Q: What does r2SCAN+rVV10 give for VSeS (space group R$\bar{3}$m)?
A: The CIE L* is 72, the colour parameter a* is 0.00, the yellowness (b*) is 11 and the CIELAB chroma is 11.

Task: estimate the DFT-HSE06 result for Cs$_{3}$SrPb$_{2}$Cl$_{9}$ (space group P$\bar{3}$m1).
Answer: calculated band gap 4.18 eV

Task: estimate the DFT-r2SCAN result for Mg$_{6}$PdSn (space group P4/mmm).
Answer: modulus of rigidity 26.3 GPa, tensile modulus 68.2 GPa, Poisson's ratio (μ) 0.30, ρ 3.83 g/cc, bulk modulus 55.7 GPa and A^U 0.75

Task: estimate the DFT-r2SCAN result for ZrCo$_{3}$As$_{2}$ (space group C2/m).
Answer: shortest Co–As distance 2.22 Å, shortest Zr–As distance 2.81 Å and shortest Zr–Co distance 2.81 Å

Q: What does DFT-r2SCAN give for CsSmMo2O8 (space group P-3m1)?
A: The shortest Mo–O distance is 1.72 Å, the shortest Sm–O distance is 2.31 Å and the shortest Cs–O distance is 3.26 Å.

Q: What does DFT-r2SCAN give for SrCaS$_{6}$ (space group C2)?
A: The slope of E$_{g}$ versus pressure is -46.6 meV/GPa, the calculated slope of E$_{g}$ versus the natural logarithm of volume is 1.67 eV, the calculated derivative of the smallest direct gap with respect to ln V is 1.67 eV and the bulk modulus is 35.8 GPa.

Task: estimate the r2SCAN+rVV10 result for C$_{16}$H$_{20}$CoMo$_{6}$N$_{6}$O$_{22}$ (space group P$\bar{1}$).
Answer: local magnetic moment on Co 2.57 μB

Q: What does DFT-r2SCAN give for BaCuCrS$_{3}$ (space group Cmcm)?
A: The effective valence band density of states (300 K) is 2.5e+19 cm⁻³, the ΔE to next VB (same spin) is 0.12 eV and the energy offset to the valence-band maximum of the other spin channel is 0.04 eV.